Simulation summary

SrBeBiH [P3m1] by DFT-r2SCAN => formation enthalpy -0.59 eV atom⁻¹
δ2-MoN by DFT-r2SCAN => formation enthalpy -0.48 eV atom⁻¹; vs measured: MoN (phase not stated): formation enthalpy = -17 kcal/mol
CsRh₈Zn₂Ga₂As₃ [P4/mmm] by DFT-r2SCAN => formation enthalpy -0.57 eV atom⁻¹
KCo₂Sb₂ [I4/mmm] by r²SCAN+rVV10 => formation enthalpy -0.09 eV atom⁻¹
ilmenite-type TlSbO₃ by r²SCAN+rVV10 => formation enthalpy -1.43 eV atom⁻¹
Cu₆Sn₅ [C2/c] by r²SCAN+rVV10 => formation enthalpy -0.01 eV atom⁻¹; vs measured: formation enthalpy = -77.4 kJ/mol (η', 298 K)
Co₂NiN [C222₁] by DFT-r2SCAN => formation enthalpy 0.13 eV atom⁻¹
CdGa2GeAs4 [I-42m] by DFT-r2SCAN => formation enthalpy -0.29 eV atom⁻¹
NaSc₇V₇O₂₈(ClO₄) [Fmm2] by DFT-HSE06 => formation enthalpy -2.65 eV atom⁻¹
AgBiO3 [R-3] by DFT-r2SCAN => formation enthalpy -0.66 eV atom⁻¹
Nb₄Al₄Si₄C₁₁ [R3̄m] by DFT-r2SCAN => formation enthalpy -0.34 eV atom⁻¹
Ag₅Sb [Pmmn] by DFT-r2SCAN => formation enthalpy 0.04 eV atom⁻¹